First-principles data

According to RPBE//rev-vdW-DF2, the reaction Ru(Me-amd)2(CO)2* → Ru(Me-amd)2(CO)* + CO* on Al-terminated RuAl(100) precovered with 13.6 H per nm² (1.61 nm² cell, Me-amd: N,N'-dimethylacetamidinate) (remark: the barrier may be far too high, as the path may not begin at the reactant's lowest pose; the saddle is mainly another motion than the bond's breaking) has an intrinsic activation energy of the surface step, from the adsorbed reactant of 1.60 eV, an apparent activation barrier, referenced to the gas-phase reactant of 0.69 eV and a change in transition-state energy from the clean surface, with both energies relative to the gas of -0.27 eV.
According to rev-vdW-DF2, CH2CNCH2* dissociating to CH2NCCH* + H* on Al/Cu-terminated η2-CuAl(001) (b < c < a) (remark: this method missed its lab check) has an intrinsic activation energy of the surface step, from the adsorbed reactant of 1.74 eV.
According to rev-vdW-DF2, CH3CH2I* → C2H5* + I* on Mo(110) already carrying 2.7 × 10¹⁴ CH2CHCH2/cm² (in-plane cell area 1.12 nm²) (remark: this method missed its lab check on clean surfaces' barriers) has an intrinsic activation energy of the surface step, from the adsorbed reactant of 0.26 eV, an activation barrier for the back reaction starting from separately adsorbed products of 2.26 eV and a change in transition-state energy from the clean surface, with both energies relative to the gas of 0.32 eV.
At the RPBE//rev-vdW-DF2 level, the reaction Rh(cod)(Cp)* → Rh(cyclo[CCHCHCHCH])(cod)* + H* on Rh(111) precovered with 7.6 CO per nm² (1.57 nm² cell, cod: 1,5-cyclooctadiene) (remark: the reactant is unbound in this method, so this means little) shows an intrinsic activation energy of the surface step, from the adsorbed reactant of 0.90 eV.
According to optB88-vdW//rev-vdW-DF2, the reaction Ru(EtCp)(dmpd)* → Ru(cyclo[C(CH2CH3)CCHCHCH])(dmpd)* + H* on Ru(10-15) precovered with 11.8 H per nm² (1.69 nm² cell, dmpd: 2,4-dimethylpentadienyl) (remark: the same calculation in rev-vdW-DF2 missed its lab check on clean surfaces' barriers; the barrier may be far too high, as the path may not begin at the reactant's lowest pose) has an intrinsic activation energy of the surface step, from the adsorbed reactant of 1.27 eV and an apparent activation barrier, referenced to the gas-phase reactant of -1.49 eV.
At the optB88-vdW//rev-vdW-DF2 level, the reaction Cu(hfac)(cod)* → Cu(CF3C(O)CC(CF3)O)(cod)* + H* on Al-terminated θ-CuAl2(001) precovered with 21.9 Cu per nm² (1.83 nm² cell, cod: 1,5-cyclooctadiene, hfac: hexafluoroacetylacetonate) (remark: the same calculation in rev-vdW-DF2 missed its lab check on clean surfaces' barriers; the surface itself rearranges; the layer rearranges into a lower form than its reference; an adsorbed state may be short-lived; it may split as it lands; the barrier may be far too high, as the path may not begin at the reactant's lowest pose; counts from the reactant's rearranged layer; the top may be too high, as its layer is in a higher form than the reactant's; the layer is metastable) shows an intrinsic activation energy of the surface step, from the adsorbed reactant of 1.59 eV.
At the rev-vdW-DF2 level, I elimination from adsorbed cyclo[CH(SiI2)CHCHCHCH] to cyclo[CH(SiI)CHCHCHCH]* and I* on the hexagonal MoSi2(10-11) surface terminated by Si (remark: this method missed its lab check; the surface itself rearranges; the saddle has no imaginary mode on a rigid slab; the barrier may be too low, as DFT didn't follow the whole path) shows an intrinsic activation energy of the surface step, from the adsorbed reactant of 0.15 eV.
According to RPBE//rev-vdW-DF2, the reaction Ir(C2H4)2(acac)* → Ir(CH3C(O)CC(CH3)O)(C2H4)2* + H* on Ir(211) precovered with 5.5 H per nm² (1.82 nm² cell, acac: acetylacetonate) (remark: the reactant is unbound in this method, so this means little) has an intrinsic activation energy of the surface step, from the adsorbed reactant of 1.09 eV.
At the optB88-vdW//rev-vdW-DF2 level, Al(CH3CH(CH2)CH3)Br* -> Al(CH3CH(CH2)CH3)* + Br* on D023-ZrAl3(110), Al terminated (remark: the same calculation in rev-vdW-DF2 missed its lab check) shows an intrinsic activation energy of the surface step, from the adsorbed reactant of 0.11 eV.
At the RPBE//rev-vdW-DF2 level, the reaction Si3H8* → SiH3SiH2* + SiH3* on Ru/Si-terminated CsCl-type RuSi(110) precovered with 2.1 tmm per nm² (0.97 nm² cell, tmm: trimethylenemethane) (remark: an adsorbate has partly split; it may split as it lands; the barrier may be far too high, as the path may not begin at the reactant's lowest pose; the layer rearranges into a higher form than its reference, and a lower one may exist) shows an intrinsic activation energy of the surface step, from the adsorbed reactant of 1.63 eV.
At the optB88-vdW//rev-vdW-DF2 level, N2H4* dissociation to NH2NH* + H* at the (111) surface of platinum (remark: the same calculation in rev-vdW-DF2 missed its lab check) shows an intrinsic activation energy of the surface step, from the adsorbed reactant of 0.86 eV and an apparent activation barrier, referenced to the gas-phase reactant of -0.66 eV.
At the optB88-vdW//rev-vdW-DF2 level, the reaction SiH2I2* → SiHI2* + H* on Ni/Si-terminated NiSi(111) precovered with 2.6 PF3 per nm² (1.16 nm² cell) (remark: the same calculation in rev-vdW-DF2 missed its lab check on clean surfaces' barriers; it may split as it lands; the barrier may be too high, as the path starts above the reactants' lowest state; the layer rearranges into a higher form than its reference, and a lower one may exist) shows an intrinsic activation energy of the surface step, from the adsorbed reactant of 0.62 eV.
At the rev-vdW-DF2 level, the reaction Al(iPr-amd)(CH3)2* → Al(iPr-amd)(CH3)* + CH3* on Al-terminated Ni2Al3(10-11) (iPr-amd: N,N'-diisopropylacetamidinate) (remark: this method missed its lab check; the barrier may be too low, as DFT didn't follow the whole path; the barrier may be far too high, as the path may not begin at the reactant's lowest pose) shows an intrinsic activation energy of the surface step, from the adsorbed reactant of 0.65 eV and an apparent activation barrier, referenced to the gas-phase reactant of -1.07 eV.
At the rev-vdW-DF2 level, CN(ads) → C(ads) + N(ads) on CoSi2(110) with Co/Si termination (remark: this method missed its lab check) shows an intrinsic activation energy of the surface step, from the adsorbed reactant of 1.33 eV.
According to optB88-vdW//rev-vdW-DF2, the reaction SiH3N(CH3)2* → N(CH3)2* + SiH3* on Si-terminated Mo3Si(110) precovered with 16.3 O per nm² (1.35 nm² cell) (remark: the same calculation in rev-vdW-DF2 missed its lab check on clean surfaces' barriers; the surface itself rearranges; the layer rearranges into a lower form than its reference; it may split as it lands; the barrier may be too high, as the path starts above the reactants' lowest state; counts from the reactant's rearranged layer; the top may be too high, as its layer is in a higher form than the reactant's; the search may have missed a lower arrangement of the layer; may include a further rebuilding of the surface) has an intrinsic activation energy of the surface step, from the adsorbed reactant of 2.46 eV.
At the optB88-vdW//rev-vdW-DF2 level, the decomposition of RhCl(CO)2* to RhCl(CO)* + CO* on CH3CH(CH2)CH3-covered Al/Rh-terminated RhAl(110) at 3.0 CH3CH(CH2)CH3/nm² (in-plane cell area 1.01 nm²) (remark: the same calculation in rev-vdW-DF2 missed its lab check on clean surfaces' barriers) shows an intrinsic activation energy of the surface step, from the adsorbed reactant of 0.31 eV, an apparent activation barrier, referenced to the gas-phase reactant of -2.85 eV and a change in transition-state energy from the clean surface, with both energies relative to the gas of 0.26 eV.
According to RPBE//rev-vdW-DF2, the elementary step HfI3* → HfI2* + I* at the Hf/N-terminated (100) surface of HfN has an intrinsic activation energy of the surface step, from the adsorbed reactant of 0.22 eV.
According to RPBE//rev-vdW-DF2, the reaction AlH(CH3)2* → AlH(CH3)* + CH3* on Al/Ni-terminated NiAl(110) precovered with 7.5 CH3 per nm² (0.94 nm² cell) (remark: the layer rearranges into a lower form than its reference; an adsorbed state may be short-lived; the barrier may be far too high, as the path may not begin at the reactant's lowest pose; counts from the reactant's rearranged layer; the top may be too high, as its layer is in a higher form than the reactant's; the reactant is unbound in this method, so this means little) has an intrinsic activation energy of the surface step, from the adsorbed reactant of 0.84 eV.
At the rev-vdW-DF2 level, breakdown of CH3CH(C)NCHCNC(CH)CH2 already adsorbed on nickel (111) into CH3CH(C)NCHCNCCH2* and CH* (remark: this method missed its lab check) shows an intrinsic activation energy of the surface step, from the adsorbed reactant of 0.43 eV.
At the RPBE//rev-vdW-DF2 level, the reaction Co(tmeda)(C2H4)Cl* → Co(tmeda)Cl* + C2H4* on Co(0001) (tmeda: tetramethylethylenediamine) (remark: a bond is so stretched that an adsorbate may be little more than its pieces; only an estimate, as no saddle converged; the top lies below the separated reactants or products) shows an intrinsic activation energy of the surface step, from the adsorbed reactant of -0.10 eV.
According to r2SCAN+rVV10//rev-vdW-DF2, the reaction TiCpCl2* → TiCl2* + (Cp)* on Si/Ti-terminated C54-TiSi2(131) (axes a < b < c) (remark: the same calculation in rev-vdW-DF2 missed its lab check; the barrier may be too low, as DFT didn't follow the whole path; a much lower path may exist; DFT didn't follow the whole path) has an intrinsic activation energy of the surface step, from the adsorbed reactant of 1.31 eV.
At the RPBE//rev-vdW-DF2 level, the reaction Ir(CO)2* → Ir(CO)* + CO* on Si-terminated IrSi(011) (axes b < a < c) precovered with 15.3 Si per nm² (in-plane cell area 1.57 nm²) (remark: the surface itself rearranges; the layer rearranges into a lower form than its reference; an adsorbed state may be short-lived; the barrier may be too high, as the path starts above the reactants' lowest state; the layer is metastable) shows an intrinsic activation energy of the surface step, from the adsorbed reactant of 0.99 eV and an activation barrier for the back reaction starting from separately adsorbed products of 0.26 eV.